{"formula": "cubic Y3Al3Cr2O12 (yttrium aluminum chromium oxide)", "sg": "#230", "xc": "r2SCAN meta-GGA", "density [g/cm3]": 4.78, "decomposition energy ΔEd (compound minus competing phases) [meV atom⁻¹]": -2, "atomization energy per atom [eV atom⁻¹]": 6.57}
{"formula": "orthorhombic ZnSc6S4 (zinc scandium sulfide)", "sg": "#63", "xc": "r2SCAN meta-GGA", "net spin moment [μB/atom]": 0.00}